HfReSi (hafnium rhenium silicide) (space group P-62m); GGA-PBE; net magnetization 0.00 μ_B/atom
UBe2C2 (uranium beryllium carbide) (space group P-3m1); r²SCAN; formation energy per atom -0.19 eV/atom